Computed values

We ran r²SCAN on an O atom (bonded to 4 Ga; 2.84 Å from the defect) at interstitial H (charge +1; as a hydroxyl; nearest metals Ga at 2.5 Å, Ga at 2.5 Å, Ga at 2.7 Å, Ga at 2.9 Å and Ga at 3.1 Å) in amorphous Ga2O3 (remark: such values missed their lab check; a learned potential made the glass) and found that its oxygen-17 quadrupolar coupling C_Q is -1.20 MHz and its asymmetry ηQ of the quadrupole coupling tensor is 0.57.
When the etch step (*N)ZrF3 + HF(g) + H2O(g) → *NH + H2O(g) + ZrF4(g) (HF breaking the last Zr-N back bond, with H2O as the proton's relay; once the site has reacted with 2 HF; Zr in place of the reacting Si atom; the site also has a dative bond to *NH2) on β-Si3N4(0001) with 6.0 NH2 and 6.0 NH per nm² (1.50 nm² cell) is calculated with r2SCAN+rVV10 (remark: this method missed its lab check on barriers; a higher saddle may lie on the way), the energy barrier from the adsorbed reactants to the transition state is 1.05 eV, the transition-state energy relative to the separated reactants is -0.58 eV, the Ea,rev (from adsorbed products) is 1.74 eV and the overall barrier height (greatest energy of any state above any preceding one, desorption steps included) is 2.66 eV.
We ran r2SCAN+rVV10//rev-vdW-DF2 on loss of CO from adsorbed Ru(CO)5, giving Ru(CO)4* and CO*, on Al-terminated RuAl(100) already carrying 6.2 CH3 per nm² (in-plane cell area 1.61 nm²) (remark: the same calculation in rev-vdW-DF2 missed its lab check on clean surfaces' barriers) and found that its activation barrier relative to the adsorbed reactant is 0.93 eV, its Ea,app (from the gas-phase reactant) is -0.14 eV and its change in apparent activation energy relative to the clean surface, both measured from the gas phase is 1.66 eV.
We ran rev-vdW-DF2 on an ordered monolayer of the carboxylic acid C8H8O2 (R-COOH → RCOO* + H*, R = benzyl, H* on a surface anion) on wurtzite ZnO, clean (10-10) surface (areal density 3.98 nm⁻², 2-molecule supercell) (remark: this kind of calculation missed its lab check) and found that its monolayer height, measured from the uncoated surface's highest atom to the molecules' highest atom with H omitted is 6.9 Å.
We ran r2SCAN+rVV10 on a zero-bias junction of w-Al0.67Sc0.33N(0001) with Ti-terminated TiN(111) on both sides (8 cation planes thick, ordered alloy with zigzag chains of the rarer cation, rock-salt TiN strained to fit the film, abrupt single-domain model, with 1 N removed and 1 O added for each outermost cation at its top interface, polarized away from the top interface) (remark: not checked against measurements; the electrode is strained by up to 5.6%) and found that its normalized out-of-plane polarization P/P_bulk in the middle of the film is 104 %.
When gaseous SiF(OH) (name: fluoro(hydroxo)silicon) is calculated with binary-encounter-Bethe (BEB) theory on G0W0 levels//ωB97X-D3(BJ) (remark: not checked against measurements), the total electron ionization cross section at 100 eV is 5.96 Å², the total electron ionization cross section at 200 eV is 5.01 Å², the total electron ionization cross section at 500 eV is 3.10 Å² and the total electron ionization cross section at 1000 eV is 1.92 Å².
We ran r²SCAN on a Zn atom (neighbours O at 2.00, 2.01 and 2.06 Å; H at 1.64 Å; nearest metal Ga at 2.74 Å; 1.64 Å from the defect) at interstitial H (charge -1; as H on metal; nearest metals Zn at 1.6 Å, Ga at 1.8 Å, Ga at 2.4 Å, Ga at 2.8 Å and Ga at 2.9 Å) in amorphous mixed oxide of indium, gallium and zinc in the atomic proportions 1:4:1 (remark: not checked against measurements; a learned potential made the glass; usually not the lowest form at this charge; includes a lasting rearrangement of the glass; without the cell's charged background, about 0.2 eV higher per unit of positive charge; with the core hole its sign may differ) and found that its initial-state Zn 1s binding energy relative to the average for zinc in the defect-free film is 0.82 eV and its Zn 1s binding energy shift without final-state effects, relative to the same atom in the absence of the defect is 0.11 eV.
We ran r²SCAN on an O atom (bonded to 1 In and 3 Zn; 3.75 Å from the defect) at an O vacancy (charge +2; the missing O was bonded to 1 In and 3 Zn; nearest metals Zn at 2.5 Å, In at 2.8 Å, Zn at 2.9 Å, Zn at 3.0 Å and Zn at 3.1 Å) in non-crystalline In-Zn oxide of metal composition In:Zn = 1:2 (remark: not checked against measurements; a learned potential made the glass; without the cell's charged background, about 0.2 eV higher per unit of positive charge; with the core hole its sign may differ) and found that its initial-state O 1s binding energy relative to the average for oxygen in the defect-free film is -0.06 eV and its O 1s binding energy shift without final-state effects, relative to the same atom in the absence of the defect is -0.07 eV.
We ran HSE on the arsenic dangling bond (backed by two gallium atoms and one indium atom) with added chlorine near the interface of In0.5Ga0.5As(110) with Al2O3 (1.0 Å into the In0.5Ga0.5As from interface 2, lower (110) face of In0.5Ga0.5As against Al2O3) (remark: one site in one model; the passivant doesn't stay bonded at the defect; the defect moves or rebonds away from this site) and found that its net spin moment of the cell at charge -2 is 0.00 μB, its shortest bond distance from the Cl atom, to a neighbouring Ga, charge state -2 is 2.192 Å and its IAO charge of the Cl atom, charge state -2 is -0.25 e.
We ran r2SCAN+rVV10 with HSE06 band edges on erbium incorporated on the bismuth sublattice (Er_Bi) in rhombohedral bismuth telluride (using elemental reference phases for the atomic chemical potentials) (remark: the guest's 4f shell is frozen; not checked against measurements) and found that its defect formation energy at mid-gap is -3.19 eV and its most stable charge state with the Fermi level at midgap is 0.00 e.
We ran r2SCAN+rVV10 on the reaction P-O + H2S → P-SH + H-O of one molecule with one P-O bond in borophosphosilicate glass (BPSG) with 3 B and 2 P atoms per 14 Si atoms (Si28B6P4O75 cell) (post-reaction structure for one representative 1.59 Å bond, target P linked to 4 O, leaving-group O linked to 1 P and 1 Si at 129° to that bond) (remark: the glass is a bond-switching model) and found that its leaving-group distance d(P–O_lg) at the attacked P is 3.53 Å, its distance from the molecule-derived S to the attacked P site is 2.06 Å, its interatomic distance between the reacting molecule's S and the migrating H is 5.19 Å and its O(leaving)–H(transferred) distance is 0.97 Å.
When the reactant complex of the gas-phase ligand exchange Sc(MeCp)3 + Al(CH3)3 → Sc(MeCp)2(CH3) + Al(MeCp)(CH3)2 (S = 0) is calculated with ωB97X-D3(BJ), the d(Sc–C) for the bond broken by the reaction is 2.45 Å, the Mayer bond index of the Sc-C bond that the reaction cleaves is 1.03, the d(Al–C) for the bond broken by the reaction is 1.97 Å, the Mayer bond index of the Al-C bond that the reaction cleaves is 1.04, the Sc-C bond distance (bond that forms during the reaction) is 5.69 Å and the Sc-C MBO (bond formed on reaction) is 0.00.
When the SiH adsorbate on the Co/Si-terminated CoSi2(110) facet is calculated with r2SCAN+rVV10//rev-vdW-DF2 (remark: the same calculation in rev-vdW-DF2 missed its lab check), the formation energy ΔEf with respect to gaseous SiH4 and H2 is -1.08 eV.
We ran HSE06 ΔSCF on r2SCAN+rVV10 geometries on a surface Si atom (bonded to 3 Si, and to Si of the adsorbate; 0.4 Å below the adsorbate-free surface's top heavy atom) beside reacted SiH2(NHtBu)2 (split into C8H21N2Si (on Si) and H (on Si)) on bare Si(100) slab with p(2×2) dimer buckling (adsorbed at an areal density of 0.42/nm²) (remark: its lab check passed, but had no case like this; other products may be lower) and found that its Si 2p3/2 binding energy (referenced to the vacuum level of the adsorbate-free surface, calibrated to one measured line) is 104.43 eV and its silicon 2p3/2 core-electron binding energy shift (ΔCEBE) from the same level in the substrate is 0.14 eV.
When a Zn atom (bonded to 4 O; 3.11 Å from the defect) at an O vacancy (charge +2; the missing O was bonded to 5 Zn; nearest metals Zn at 2.3 Å, Zn at 2.3 Å, Zn at 2.4 Å, Zn at 2.6 Å and Zn at 2.7 Å) in non-crystalline Ga-Zn oxide of metal composition Ga:Zn = 1:5 is calculated with LAK on r2SCAN geometries (remark: such values missed their lab check; a learned potential made the glass; includes a lasting rearrangement of the glass), the ⁶⁷Zn quadrupolar coupling constant C_Q is 13.3 MHz.
We ran r²SCAN on a free-standing 1.35 nm diameter [110] nanowire of cobalt monosilicide (CoSi) (space group P213) (longitudinal transport at 300 K, one 84-atom Co42Si42 unit per period) (remark: not checked against measurements; magnetic here, unlike the bulk, perhaps spuriously; very sensitive to the Fermi level) and found that its Sharvin conductance at a Fermi-level offset of -0.2 eV is 2.12 G₀, its Sharvin conductance at a Fermi-level offset of -0.1 eV is 1.62 G₀, its Sharvin conductance at a Fermi-level offset of +0.1 eV is 1.81 G₀ and its Sharvin conductance at a Fermi-level offset of +0.2 eV is 2.58 G₀.
We ran r2SCAN molecular dynamics on the recoil ejection of HfCl from the surface of amorphous HfO2 loaded with 0.8 nm⁻² HCl, starting from the bare surface (single trajectory, 25.37 eV kick to the whole HfCl group along the outward normal (5 Hf-O surface bonds, Hf 2.21 Å below the topmost atom), 1.19 nm² cell at 0 K, fragment taken as the kicked atoms with the ligands they carried, less any lost on the way) (remark: may be off, as the trajectory didn't conserve energy well; a learned potential made the glass) and found that its perpendicular kinetic energy of the ejecting fragment, t = 11.8 fs is 23.70 eV, its perpendicular kinetic energy of the ejecting fragment, t = 22.3 fs is 20.69 eV, its perpendicular kinetic energy of the ejecting fragment, t = 34.3 fs is 16.96 eV, its perpendicular kinetic energy of the ejecting fragment, t = 47.8 fs is 13.25 eV, its perpendicular kinetic energy of the ejecting fragment, t = 62.8 fs is 10.62 eV and its perpendicular kinetic energy of the ejecting fragment, t = 80.8 fs is 8.04 eV.
When (V_O + F) near the interface of GaN(0001) with overlying Al2SiO5 (Al2SiO5/GaN interface #2 (N-polar, (000-1)), 1.1 Å on the amorphous Al2SiO5 side) is calculated with HSE (remark: one site in one model), the net spin moment of the cell at charge +1 is 0.00 μB, the shortest bond distance from the F atom, to a neighbouring Al, charge state +1 is 1.898 Å and the IAO charge of the F atom, charge state +1 is -0.46 e.
We ran r²SCAN on a Ga atom (bonded to 4 O; 3.54 Å from the defect) at an O vacancy (charge 0; the missing O was bonded to 3 Ga; nearest metals Ga at 1.6 Å, Ga at 1.7 Å, Zn at 3.4 Å, Zn at 3.4 Å and Ga at 3.5 Å) in non-crystalline Ga-Zn oxide of metal composition Ga:Zn = 2:1 (remark: such values missed their lab check; a learned potential made the glass; includes a lasting rearrangement of the glass) and found that its C_Q (e²qQ/h) of ⁷¹Ga is 22.0 MHz and its asymmetry ηQ of the quadrupole coupling tensor is 0.77.
When the aluminum–fluorine complex (Al_Zr–F_O) in m-zirconium dioxide (charge +1, spin 1/2, on the O site with 3 Zr at a mean 2.09 Å, about C1 symmetry, nucleus: O with 3 Zr at 2.13 to 2.24 Å and 1 O at 2.38 Å, with the most spin) is calculated with HSE (remark: a lower, rearranged state exists), the oxygen-17 hyperfine interaction tensor eigenvalue closest to zero is 54.2 MHz, the principal component of A(¹⁷O) with the second-largest magnitude is 54.9 MHz, the largest-magnitude principal value of the ¹⁷O hyperfine tensor is -278 MHz and the core correction A1c to the ¹⁷O Fermi-contact hyperfine coupling is 95.3 MHz.
We ran rev-vdW-DF2 on RhCl2* dissociation to RhCl* and Cl* on the Al/Rh-terminated RhAl(110) surface at a preadsorbed I coverage of 4.9 nm⁻² (in-plane cell area 1.01 nm²) (remark: the saddle has no imaginary mode on a rigid slab) and found that its dTS(Rh-Cl), breaking bond is 2.97 Å, its net Bader charge of the adsorbate at the transition state is -1.53 e and its ZPE correction to the forward barrier is -0.02 eV.
When In on Ga's site next to a vacancy of Ga in wurtzite GaN (space group P63mc) (net spin 3 μB at charge 0 and 2 μB at charge -1) is calculated with DD-r2SCAN (remark: the spin is unsure), the trap level Et − Ev (0/-1) is 1.65 eV and the trap depth Ec − Et (0/-1) is 2.04 eV.
We ran LAK on r2SCAN geometries on an O atom (of a hydroxyl; neighbours Ga at 1.87 Å (which has 4 O), In at 2.18 Å (6 O); H at 1.028 Å; 1.03 Å from the defect) at interstitial H (charge +1; as a hydroxyl; nearest metals Ga at 2.3 Å, Zn at 2.5 Å, Ga at 2.7 Å, In at 2.7 Å and Ga at 3.0 Å) in amorphous mixed oxide of indium, gallium and zinc in the atomic proportions 3:2:1 (remark: such values missed their lab check; a learned potential made the glass) and found that its oxygen-17 quadrupolar coupling C_Q is 4.85 MHz and its asymmetry ηQ of the quadrupole coupling tensor is 0.38.
When the elementary step Si3H8* + I* → SiH3SiH2SiH2* + HI* on hexagonal MoSi2(10-11) with Si termination is calculated with RPBE//rev-vdW-DF2 (remark: not checked against measurements; the surface itself rearranges; a bond is so stretched that an adsorbate may be little more than its pieces), the ΔE_rxn (species adsorbed separately) is 0.67 eV.
When the fluorine–phosphorus complex (F_C–P_C) in 4H-silicon carbide (space group P63mc) (4H polytype, charge +1, spin 1/2, on the quasi-cubic site of C and the quasi-cubic site of C, about C1 symmetry, nucleus: C with 4 Si at 1.88 to 1.89 Å, 4.95 Å from the atom with the most spin) is calculated with r2SCAN on HSE06 geometries, the Voronoi spin population of the atom is 0.038 electrons.
When Mg on Ge's site in α-quartz GeO2 (space group P3121) (net spin 1 μB at charge +1 and 0 μB at charge 0) is calculated with DD-r2SCAN (remark: it has rearranged away from the named sites; the same atoms are lower as another defect), the trap level Et − Ev (+1/0) is 2.94 eV and the trap depth Ec − Et (+1/0) is 4.89 eV.
When an O atom (bonded to 3 Ga; 2.59 Å from the defect) at interstitial H (charge -1; as H on metal; nearest metals Ga at 1.8 Å, In at 2.0 Å, In at 2.7 Å, Ga at 3.2 Å and In at 3.4 Å) in non-crystalline In-Ga oxide of metal composition In:Ga = 1:2 is calculated with LAK on r2SCAN geometries (remark: such values missed their lab check; a learned potential made the glass; usually not the lowest form at this charge), the oxygen-17 quadrupolar coupling C_Q is 4.11 MHz.
We ran rev-vdW-DF2 on inward diffusion of O at the stepped Ir(211) surface (1.4 O atoms/nm², from its most stable site on the surface to that up to 2.15 Å deep) (remark: this method missed its lab check; a lower route may have been missed; the saddle leads to a state with a displaced host atom) and found that its pre-exp. factor (300 °C) is 4.6e+12 s⁻¹.
When Ge on Ga's site at the perfect screw dislocation in GaAs (space group F-43m) (Burgers vector 1/2⟨110⟩, line along ⟨110⟩, core structure: glide set, reconstructed with a double period, one defect per 16.0 Å of line) is calculated with HSE06 on r2SCAN geometries (remark: not checked against measurements), the most stable charge state at the dislocation core with the Fermi level at mid-gap is 1 e, the lowest-formation-energy charge state in the bulk crystal, EF at midgap is 1 e, the charge transition level ε(+1/0) at the dislocation core, relative to the bulk VBM is 0.71 eV and the charge transition level ε(0/-1) at the dislocation core, relative to the bulk VBM is 0.91 eV.
When one V atom on a free-standing 1H-MoSe2 sheet with an O impurity on one Se site of the upper surface is calculated with RPBE on r2SCAN+rVV10 geometries (remark: the same calculation in r2SCAN+rVV10 missed its lab check), the energy at the penetration transition state, referenced to the free atom is -0.25 eV and the energy at the top of the pass-through path measured from the adatom state on the pristine monolayer is 1.30 eV.
We ran ωB97X-D3(BJ) on the gas-phase ligand exchange RhHF5 + AlH3 → RhH2F4 + AlH2F and found that its reacting Al-H bond distance in reactant 2 is 1.59 Å, its BO_Mayer(Al–H) of the reacting bond in reactant 2 is 0.95 and its Hirshfeld charge on Al in the second reactant is 0.49 e.
We ran one-shot HSE06 on r2SCAN+rVV10 orbitals and geometries on a free-standing (001) film of 6 cation layers cut from polar orthorhombic (Pca21) ZrO2 (polar axis c, 1×2 cell, with 2 × (OH⁻ added on the positive face and H⁺ added on the negative face), doped with 1 Zn for Zr and 1 O vacancy per 53 Å² cell, dopants in the middle layers) (remark: not checked against measurements; the doped film is only metastable; sensitive to the arrangement of H; the k-mesh can miss a band edge) and found that its ionization potential of the positively poled surface is 7.26 eV, its ionisation energy I of the surface with negative bound charge is 7.88 eV, its EA of the positively polarized surface is 2.13 eV, its electron affinity χ of the negatively poled surface is 2.74 eV and its calculated band gap (counting any surface states) is 5.13 eV.